[r2SCAN meta-GGA] monoclinic CrFe₂MnZr₂ in C2/m (remark: doubtful): volume = 15.5 A^3/atom
[DFT (PBEsol)] MgFeNi2C in P4/mmm: unit cell dimension a = 3.783 Å, lattice parameter c = 3.703 Å, volumetric mass density = 6.567 g/cc, ⟨d_NN⟩ = 2.027 Å, d_min(Mg–first shell) = 2.647 Å, longest Mg bond length in the first coordination shell = 2.675 Å